First-principles data

1. bare bixbyite In2O3(111), surface In atom (bonded to 5 O, and to N of the adsorbate; 0.9 Å below the adsorbate-free surface's top heavy atom) beside intact adsorbed aniline, coverage 0.56 per nm²: HSE06 ΔSCF on r2SCAN+rVV10 geometries (remark: its calibration, in a metal, may not carry over) E_B(In 3d5/2) (adsorbate-free surface E_vac = 0, calibrated to one experimental line) 449.24 eV
2. silicon (100) surface in the 2×1 reconstruction with one bromine atom bonded to each dimer atom, In atom (in C2H6In; bonded to 2 C, and to Br of the surface) of reacted InMe3 (split into C2H6BrIn (with Br from the slab, with no bond to the surface) and CH3 (on Si)), adsorbed at an areal density of 0.85/nm²: PBEsol ΔSCF on r2SCAN+rVV10 geometries (remark: its lab check passed, but had no case like this; its calibration, in a metal, may not carry over; other products may be lower) E_B(In 3d5/2) (adsorbate-free surface E_vac = 0, calibrated to one experimental line) 449.79 eV